Task: estimate the BEEF-vdW result for CaCu2SiP in I4mm.
Answer: electronic density of states near the Fermi level (within about 0.2 eV) 0.207 states/eV per atom

Task: estimate the r²SCAN result for Ni3AuSn2 in P6/mmm (on the lattice of Ni3InSn2).
Answer: electronic density of states near the Fermi level (within about 0.2 eV) 0.569 states/eV per atom, maximum local spin moment 0.000 μ_B, Drude plasma energy ħω_p averaged over directions 4.580 eV, ħω_p,ab 3.502 eV, ħω_p,c 6.196 eV and direction-averaged ρλ 15.37 10⁻¹⁶ Ω m²

Q: What does LDA give for Ga2InN2As in P3m1?
A: The electronic density of states near the Fermi level (within about 0.2 eV) is 0.116 states/eV per atom.

Q: What does HSE give for AgCu5 in P4/mmm (-0.75% uniaxial strain along [110])?
A: The electronic density of states near the Fermi level (within about 0.2 eV) is 0.234 states/eV per atom.

Q: What does rev-vdW-DF2 give for 1T-tantalum diselenide in P-3m1 (+2% uniaxial strain along [1-100])?
A: The electronic density of states near the Fermi level (within about 0.2 eV) is 0.556 states/eV per atom, the mean magnitude of the group velocity on the Fermi surface is 4.939 10⁵ m/s, the E(ε) − E(0) is 3.581 meV/atom and the longitudinal stress in uniaxial tension (+) or compression (−) is 2.434 GPa.

Task: estimate the rVV10 result for CdTlF6 in P-1 (remark: doubtful: it relaxed to a cell whose proportions differ from the given one's by over 8%).
Answer: electronic density of states near the Fermi level (within about 0.2 eV) 1.024 states/eV per atom, modulus of rigidity (Hill average) 10.45 GPa, Hill-averaged Young's modulus 27.39 GPa, Poisson's ratio (Voigt–Reuss–Hill average) 0.311, longitudinal wave speed cL in a polycrystal 2.558 km s⁻¹ and transverse elastic wave velocity in the polycrystal 1.339 km s⁻¹

Task: estimate the optPBE-vdW result for B2Al3N3P2 in R3m.
Answer: electronic density of states near the Fermi level (within about 0.2 eV) 0.111 states/eV per atom

Task: estimate the TM result for zinc-blende Sn0.5Ge0.5 (+4.5% biaxial strain in the (001) plane).
Answer: electronic density of states near the Fermi level (within about 0.2 eV) 0.065 states/eV per atom and E(ε) − E(0) 27.85 meV/atom